First-principles data

crystal, space group, system, method, remark, result
theta-aluminium oxide, -, "oxygen-vacancy-assisted migration of oxygen-site carbon, path: the lowest for long-range travel along one line, charge 0", DFT-r2SCAN, depends on the cell's size; not checked against measurements, "lowest eigenvalue of the saddle-point elastic dipole tensor relative to the orientation-averaged ground state (positive for lattice expansion) -40.6 eV; intermediate principal component of the activation elastic dipole, saddle point minus orientation-averaged ground state (positive if it expands the crystal) 1.6 eV; highest principal value of the activation elastic dipole tensor (saddle point minus orientation-averaged ground state, positive for expansion) 56.9 eV"
rutile (titania), -, "technetium-on-titanium substitution, charge 0, spin 3/2, about D2h symmetry, nucleus: O with 2 Ti at 1.95 Å and 1 Tc at 2.00 Å, 2.0 Å from the atom with the most spin, mean of 2 alike", DFT-HSE06, -, isotropic ¹⁷O hyperfine constant A_iso 1.94 MHz; electron–nuclear dipolar coupling constant T for ¹⁷O (A∥ = A_iso + 2T) 1.54 MHz; ¹⁷O CQ -2.94 MHz; quadrupole asymmetry parameter 0.67; N↑ − N↓ in the atom's Voronoi cell 0.064 electrons; l = 0 projected spin population in the atom's PAW sphere -0.001 electrons
AlN(101̄0) with all Al on-top sites singly occupied by OH and all N on-top sites by H, -, "band of the symmetric N-C stretch of CH3 bonded to N (mixed with the rock of CH3 bonded to N; 3 modes per cell) at the reacting site after the step O-H* + Hf(NMe2)4 → O-Hf(NMe2)3* + HNMe2, 0.9 nm² per periodic cell", rev-vdW-DF2, not checked against measurements; the product may have lower forms, IR band intensity per simulation cell (electric field along the surface normal) 25 km/mol
3C-carborundum, -, "complex formed by a hydrogen interstitial and a carbon-on-silicon antisite, 3C polytype, charge 0, C3v symmetry, local vibrational mode: the 2nd highest of 5, a bend or wag of H across its bond to C, 2-fold degenerate", DFT-r2SCAN, may lie within the host's longitudinal optical band, harmonic vibrational frequency 1003 cm^-1; harmonic frequency with ¹³C substituted for ¹²C at the defect C atom 1002 cm^-1
amorphous indium-gallium oxide (1:5 In:Ga), -, "O atom (bonded to 3 Ga at 1.83 to 2.02 Å), non-defective cell, melt-quench realization 6", HSE06 on r²SCAN geometries, such values missed their lab check; a learned potential made the glass, C_Q (e²qQ/h) of ¹⁷O 4.25 MHz
OH-terminated α-cristobalite SiO₂(101) bearing 4.9 single Si–OH groups per square nanometer, -, "Cr atom (in CrHO3; bonded to 3 O, and to O of the surface) of the adsorbed product of the step O-CrO2Cl* + H2O → O-CrO2(OH)* + HCl (earlier: CrO2Cl2 binds at O-H and loses Cl as HCl), surface coverage 0.61 nm⁻²", HSE06 ΔSCF on r²SCAN+rVV10 geometries, "not checked against measurements; the product may have lower forms; less sure, as electrons probably drifted into a level that the hole pulls down; less sure for a transition metal in a compound", Cr 2p3/2 core-level shift (CLS) referenced to Cr with 2 O and 2 Cl neighbors in the free CrO₂Cl₂ molecule -0.87 eV
Ti substituting for Si at the coincidence interface of tetragonal WSi2(110) with N-terminated TiN(111), -, "one solute atom per 0.71 nm², matched at 4:9 surface cells, rotated by 0.2°, TiN strained by 1.2% and 0.4%", DFT-r2SCAN, "not checked against measurements; an idealized interface, with no sites tried inside the TiN; the fracture surfaces are metastable", "E_seg^FS, substitutional solute from bulk WSi₂ to the WSi₂ fracture surface (negative = bound) -2.46 eV"
cubic elemental silicon, Fd3̄m, "Pd interstitial at the 30° Shockley partial dislocation, Burgers vector 1/6⟨112⟩, line along ⟨110⟩, glide plane (111), core structure: glide set, with its core atoms paired along the line, one defect per 15.4 Å of line", HSE06 on r²SCAN geometries, the same calculation in r2SCAN missed its lab check, "Eb to the dislocation (Eb > 0 attractive), EF − E_VBM = 0.16 eV 0.76 eV; Eb to the dislocation (Eb > 0 attractive), EF − E_VBM = 1.11 eV 0.76 eV"
amorphous In₂O₃ (a-In₂O₃), -, "O atom (bonded to 3 In at 2.04 to 2.09 Å), non-defective cell, melt-quench realization 5", DFT-r2SCAN, such values missed their lab check; a learned potential made the glass, C_Q (e²qQ/h) of ¹⁷O 4.92 MHz; η (EFG) 0.30
"Ru(0001) with 0.25 ML of O in hcp hollows, (2×2)", -, "band of the antisymmetric C-H stretch of CH3 bonded to N (the lower in wavenumber of 2 such; 4 modes per cell) at the reacting site after the step Ti(NMe2)4 → Ti(NMe2)3* + NMe2*, 1.0 nm² per periodic cell", DFT-PBEsol, not checked against measurements; the product may have lower forms, IR band intensity per simulation cell (electric field along the surface normal) 41 km/mol
adsorbed HBr on Si–Ti-terminated C54-TiSi₂(131) (lattice constants ordered a < b < c), -, -, detailed balance with unit sticking on optB88-vdW//rev-vdW-DF2, "the same calculation in rev-vdW-DF2 missed its lab check on binding energies; some starts fell apart, so it may be short-lived", log10(k_des/s⁻¹) at 200 °C 7.4; log10(k_des/s⁻¹) at 300 °C 8.6; log10(k_des/s⁻¹) at 400 °C 9.4
step in which adsorbed CH₃OH and adsorbed Br react to give adsorbed CH₃O and adsorbed HBr on W(110), -, -, harmonic transition-state theory on r²SCAN+rVV10//rev-vdW-DF2, the same calculation in rev-vdW-DF2 missed its lab check on barriers, "log10 of the site-normalized forward rate constant in s⁻¹ at unit coverages, 200 °C -1.6; log10 of the site-normalized forward rate constant in s⁻¹ at unit coverages, 300 °C 0.8; log10 of the site-normalized forward rate constant in s⁻¹ at unit coverages, 400 °C 2.5; log10 kb (s⁻¹ per site, unit coverages) at 300 °C 9.4"